DFT results

α-cristobalite SiO2(101) with 4.9 Q³ silanols/nm², N atom (in C7H10HfN; bonded to 2 C and Hf; accepting an H bond from O) of the adsorbed product of the step O-Hf(C5H5)(NMe2)2* → O-Hf(C5H5)(NMeCH2)* + HNMe2 (earlier: HfCp(NMe2)3 binds at O-H and loses NMe2 as HNMe2), coverage 0.61 per nm² by PBEsol ΔSCF on r2SCAN+rVV10 geometries (remark: not checked against measurements; the product may have lower forms) => core-level N 1s binding-energy shift (relative to N bonded to 2 C and Hf in gaseous HfCp(NMe2)3, a mean over 3 such atoms) -0.13 eV
hydroxyl-terminated wurtzite ZnO(0001) with bridging OH at a surface density of 5.6 nm⁻², N atom (in C5H15N2Sn; bonded to 2 C and Sn) of the adsorbed product of the step O-H* + SnMe(NMe2)3 → O-SnMe(NMe2)2* + HNMe2, coverage 0.92 per nm² by r2SCAN ΔSCF on r2SCAN+rVV10 geometries (remark: not checked against measurements; the slab has an unscreened polarization field; the product may have lower forms) => core-level N 1s binding-energy shift (relative to N bonded to 2 C and Sn in gaseous SnMe(NMe2)3) -2.34 eV, initial-state part of the N 1s shift (relative to N bonded to 2 C and Sn in gaseous SnMe(NMe2)3) -1.43 eV, final-state (screening) part of the N 1s shift (relative to N bonded to 2 C and Sn in gaseous SnMe(NMe2)3) -0.91 eV
clean Cu(111) surface, N atom (bonded to 2 C and Sn, and to Cu of the surface; one of 2 alike) of intact adsorbed Sn(NMe2)4, coverage 0.67 per nm² by r2SCAN ΔSCF on r2SCAN+rVV10 geometries (remark: not checked against measurements; partly dissociated, with a bond stretched by over 18%; at best metastable, as a reacted form is lower) => core-level N 1s binding-energy shift (relative to N bonded to 2 C and Sn in gaseous Sn(NMe2)4, after adding the adsorbate-free surface's work function) -1.36 eV, initial-state part of the N 1s shift (relative to N bonded to 2 C and Sn in gaseous Sn(NMe2)4, after adding the adsorbate-free surface's work function) 1.19 eV, final-state (screening) part of the N 1s shift (relative to N bonded to 2 C and Sn in gaseous Sn(NMe2)4, after adding the adsorbate-free surface's work function) -2.55 eV
(-111)-oriented monoclinic HfO2 after surface hydroxylation (2.3 × 10¹⁴ terminal and 2.3 × 10¹⁴ bridging OH groups/cm²), N atom (in C7H12HfNO; bonded to 2 C and Hf, and to Hf of the surface) of the adsorbed product of the step O-Hf(C5H5)(NMe2)2* + H2O → O-Hf(C5H5)(NMe2)(OH)* + HNMe2 (earlier: HfCp(NMe2)3 binds at O-H and loses NMe2 as HNMe2), coverage 0.76 per nm² by r2SCAN ΔSCF on r2SCAN+rVV10 geometries (remark: not checked against measurements; the product may have lower forms) => core-level N 1s binding-energy shift (relative to N bonded to 2 C and Hf in gaseous HfCp(NMe2)3, a mean over 3 such atoms) 0.24 eV, initial-state part of the N 1s shift (relative to N bonded to 2 C and Hf in gaseous HfCp(NMe2)3, a mean over 3 such atoms) 1.25 eV, final-state (screening) part of the N 1s shift (relative to N bonded to 2 C and Hf in gaseous HfCp(NMe2)3, a mean over 3 such atoms) -1.01 eV